compound; symmetry; system; functional; remark; quadrupole coupling eQVzz/h of ⁹¹Zr [MHz]; net spin on the atom (in its Voronoi cell) [electrons]
HfZrO4 (HZO); Pc; Ta-Ga pair (TaHf–GaHf), polar orthorhombic phase, Hf and Zr in alternate (001) planes, charge +1, spin 1/2, about C1 symmetry, nucleus: Zr with 7 O at 2.01 to 2.35 Å, 2.35 Å from the atom with the most spin; PBEsol on HSE06 geometries; a lower, rearranged state exists; -41.1; -0.006